Crystal; System; Functional; Remark; Result
interface between hcp Ru(0001) and bcc Mo(110); energetically preferred of 3 small samples, layers given bottom to top with 15 and 14 surface cells, strained no more than 1.4%, upper close-packed rows at 11° to the lower, approx. 25% of atoms randomly exchanged between the two atomic layers at the interface; r2SCAN; the mixing is imposed, and needn't be stable; minimum Ru-Mo distance between the bottom Ru layer and the top Mo layer 2.45 angstrom
bcc Mo Σ13(431)[-111] symmetric tilt GB with Ru solute; on Mo sites, solute coverage 3.95 atoms/nm²; r2SCAN; -; "minimum Ru-Mo distance 2.46 angstrom; shortest Ru-Ru contact 2.73 angstrom; Bader charge of the Ru solute -0.85 e; dilation normal to the GB plane relative to the clean GB -0.11 angstrom"